Computed values

GGA-PBE gives cubic Pt₃Ru (Pm3̄m, #221) an average volume per atom of 15.2 A^3/atom.
r²SCAN predicts that orthorhombic GeS₂Sn (Pmc2₁, #26) has a calculated density of 4.49 g/cc, an energy relative to the most stable decomposition products of 36 meV per atom and an energy of cohesion of 3.63 eV atom⁻¹.